| Compound | Symmetry | Case | Theory | Remark | Result |
|---|---|---|---|---|---|
| Pt2Co3Ni2Al7 | P2/m | +3% shear strain between [010] and [100] | vdW-DF2 | - | density of states within about 0.4 eV of the Fermi level 0.501 states/eV per atom; spin polarisation near the Fermi level -10.88 %; largest spin moment on one atom 0.717 μB |
| MoPt3S8 | C2/m | - | rVV10 | not the ground state | density of states within about 0.4 eV of the Fermi level 0.287 states/eV per atom; spin polarisation near the Fermi level 36.97 %; largest spin moment on one atom 1.310 μB |
| Y3Ni3Sn | Cmcm | - | PBEsol | - | density of states within about 0.4 eV of the Fermi level 0.811 states/eV per atom; shear modulus (Hill average) 29.33 GPa; Young's modulus (Hill average) 79.70 GPa; Poisson's ratio (Hill average) 0.359; longitudinal speed of sound in a polycrystal 4.401 km/s; transverse speed of sound in a polycrystal 2.066 km/s |
| SnAu2H8 | P-1 | - | HSE06+D3(BJ) | - | density of states within about 0.4 eV of the Fermi level 0.016 states/eV per atom |
| Nb2IrAl3 | P6_3/mmc | - | HSE06 | - | density of states within about 0.4 eV of the Fermi level 0.399 states/eV per atom |
| BaSr2CaMg4Co4Ga8 | I4/mmm | - | PBEsol | - | density of states within about 0.4 eV of the Fermi level 0.559 states/eV per atom |
| V3MoC4 | P4/mmm | - | LDA | - | density of states within about 0.4 eV of the Fermi level 0.578 states/eV per atom |
| Fe5Co6Ga | Cmmm | - | PBEsol | - | density of states within about 0.4 eV of the Fermi level 0.767 states/eV per atom; spin polarisation near the Fermi level -57.56 %; largest spin moment on one atom 2.778 μB |
| Ta11Cr | Cmmm | +1.6% biaxial strain in the (100) plane | vdW-DF3-opt1 | - | density of states within about 0.4 eV of the Fermi level 1.276 states/eV per atom |
| Al7P2As3Bi2 | R3m | +0.8% biaxial strain in the (0001) plane | SG4 | - | density of states within about 0.4 eV of the Fermi level 0.096 states/eV per atom; energy relative to the unstrained cell 1.144 meV/atom; mean in-plane stress, positive in tension 1.004 GPa |
| HfVCo2B6 | C2/m | - | r2SCAN+rVV10 | - | density of states within about 0.4 eV of the Fermi level 0.283 states/eV per atom |
| CuVO3 | Im-3 | - | PBEsol | - | density of states within about 0.4 eV of the Fermi level 0.523 states/eV per atom |